Simulation summary

Calculations on PdSiSe3 [No. 12] with r2SCAN+rVV10 yield an ε(0) of 8.9.
With r2SCAN meta-GGA, we obtain for celsian (BaAl2Si2O8) an ε(0) of 7.2. In the lab, it shows a static permittivity of 6.5 (celsian, ceramic).
With r2SCAN meta-GGA, we obtain for NaHfF5 [No. 148] an ε(0) of 7.8.
With r2SCAN meta-GGA, we obtain for Ca2CdAs2 [Cmc21] an ε(0) of 17.2.